Simulation summary

## W3MoGeSi7 (I4mm), neutral Ge-on-W antisite (next to 2 Ge and 8 Si), 24-atom cell
PBE results
mean radial displacement of the defect's first coordination shell (positive outward): 0.058 Å
maximum host-atom displacement: 0.081 Å

## orthorhombic TaMo₄ (#69)
PBE results
cell parameter a: 3.191 Å
b-axis length: 4.544 Å
c-axis length: 22.40 Å
crystal density: 11.55 g/cm3
mean distance to the closest neighbouring atom: 2.730 Å
minimum nearest-neighbour distance: 2.718 Å

## CdHfAs2O8 (I-4m2), (100) surface, 3.4 Å film
PBEsol results
electron affinity (EA): 5.01 eV

## Mg2SiGeO6 (R3), Ga substituting for Si, 1 in 4
r2SCAN results
net μ_spin per cell: 1 Bohr magnetons
highest spin moment of any atom: 0.083 Bohr magnetons

## trigonal NiCo₂SiGe(11-20) slab (#156), 7.6 Å thick film
PBE results
density of states N(E) averaged over approximately EF ± 0.2 eV: 0.998 states/eV per atom

## rhombohedral Ge₅SiN₈ (#166)
PBE results
remark: doubtful: it includes the strain energy of another functional's geometry
enthalpy of formation: -0.09 eV per atom

## trigonal GaAlAsSb (#156)
PBEsol results
computed min. direct gap: 0.251 eV

## orthorhombic InGaAl₁₀As₁₂ (#38)
RPBE+D3 results
remark: doubtful: it includes the strain energy of another functional's geometry
enthalpy of mixing ΔH_mix from the Pmm2 end members GaAl₅As₆ and InAl₅As₆: 0.580 meV atom⁻¹

## trigonal Te (P3121), (0001) surface, 13.9 Å film
PBE results
remark: doubtful: it includes the strain energy of another functional's geometry
surface energy: 0.56 J/m2

## MgCd2Zn3O6 (C2), (100) surface, 15.2 Å film
PBE results
mean distance to the closest neighbouring atom: 2.002 Å
slab thickness between the outermost nuclei: 13.51 Å
minimum nearest-neighbour distance: 1.874 Å

## tetragonal InSn(110) slab (#123), 7.0 Å thick film
r2SCAN results
work function: 4.10 eV

## rhombohedral CdCl₂ (#166), two-dimensional (2D) nanosheet, 1-layer
LDA results
IP: 8.15 eV

## ZrTiSe4 (P2/m), Bi substituting for Se (next to 2 Ti and 1 Zr), under -1.5% of biaxial strain in the (100) plane, 6.25% Bi
LDA results
density of states N(E) averaged over approximately EF ± 0.4 eV: 0.409 states/eV per atom

## trigonal In₂AlNP₂(11-20) slab (#156), 5.8 Å thick film
RPBE results
IP: 5.00 eV

## trigonal Ga₃Al₂InN₆ (#157)
r2SCAN+rVV10 results
me*: 0.22 mₑ

## trigonal MoRu₂Ir₂Al₄ (#156), neutral aluminum vacancy (V_Al) (next to 6 Al and 4 Ir), supercell size: 36 atoms
r2SCAN results
maximum host-atom displacement: 2.079 Å

## ZrTiO4 (I-4m2), neutral O vacancy (next to 2 Ti and 1 Zr), under +1.6% of biaxial strain in the (001) plane, 30-atom cell
PBE results
remark: doubtful: the moment doesn't fit the electron count, so bands are partly filled on this k-mesh
net μ_spin per cell: 1.118 Bohr magnetons
highest spin moment of any atom: 0.226 Bohr magnetons

## orthorhombic SnSiO₄ (#65), nitrogen substitutional on oxygen (N_O) (4-fold site), doped with 12.5% nitrogen
mBJ results
net μ_spin per cell: 1 Bohr magnetons
highest spin moment of any atom: 0.664 Bohr magnetons

## L12 LaPd₃, neutral lanthanum vacancy (V_La), supercell size: 32 atoms
r2SCAN results
remark: doubtful
density of states N(E) averaged over approximately EF ± 0.4 eV: 0.398 states/eV per atom

## NaAgClBr (R3m), (11-20) surface, 6.2 Å film
PBE results
mean distance to the closest neighbouring atom: 2.612 Å
slab thickness between the outermost nuclei: 4.447 Å
minimum nearest-neighbour distance: 2.480 Å

## orthorhombic CsPbBr₃
PBE results
cell parameter a: 10.10 Å
b-axis length: 4.651 Å
c-axis length: 17.15 Å
crystal density: 4.783 g/cm3
mean distance to the closest neighbouring atom: 3.149 Å
average distance from Cs to its 9 nearest neighbors: 3.847 Å
lab value: a = 5.874 Å (perovskite, on the paper's own axes), density 4.86 g/cm³ (orthorhombic)

## rhombohedral Na₂ReI₆ (#148)
rev-vdW-DF2 results
remark: doubtful
me*: 0.86 mₑ

## monoclinic RhCoPt₂ (#12)
MACE-MPA-0 (machine-learned potential) results
isotropic shear modulus μ (Hill approximation): 103.0 GPa
VRH Young's modulus: 271.1 GPa
Poisson's ratio (Hill): 0.317
speed of sound (longitudinal, polycrystalline): 4.908 km s⁻¹
polycrystalline transverse sound velocity: 2.542 km s⁻¹
Debye temperature from elastic constants: 348.4 K

## InGa2N3 (Cmc21), Al substituting for In, 1 in 4
HSE06@PBE results
computed largest spacing between adjacent energy levels near the Fermi level: 2.381 eV
computed gap between the highest occupied and lowest unoccupied levels: 2.381 eV

## GeSi3 (R-3m), neutral Ge vacancy, 32-atom cell
PBE results
computed gap between the highest occupied and lowest unoccupied levels: 0.000 eV

## C14 ZrMn₂ (#194)
WC results
net spin moment: 0.37 Bohr magnetons per atom

## monoclinic CoAl₅ (#10), neutral aluminum vacancy (V_Al) (next to 10 Al and 2 Co), supercell size: 36 atoms
LDA results
density of states N(E) averaged over approximately EF ± 0.4 eV: 0.440 states/eV per atom

## wurtzite SiC(10-10) slab, H-passivated thin film, t = 5.4 Å
r2SCAN results
IP: 5.25 eV

## HfTi2N3 (P-3m1), (10-10) surface, 5.4 Å film
PBE results
surface energy: 2.57 J/m2

## monoclinic Ta₃Ge₅Si (#5), zirconium substitutional on tantalum (Zr_Ta) (next to 7 Ge and 3 Si), 1/9 substitution
rev-vdW-DF2 results
density of states N(E) averaged over approximately EF ± 0.4 eV: 0.306 states/eV per atom

## orthorhombic TiVO₄ (#65)
PBE results
cell parameter a: 6.517 Å
b-axis length: 6.576 Å
c-axis length: 2.903 Å
crystal density: 4.346 g/cm3
mean distance to the closest neighbouring atom: 1.935 Å
minimum nearest-neighbour distance: 1.926 Å

## rhombohedral ZnBi₂Te₄ (#166), two-dimensional (2D) nanosheet, 1-layer
rev-vdW-DF2 results
harmonic average of the effective mass of holes over crystal directions: 0.374 mₑ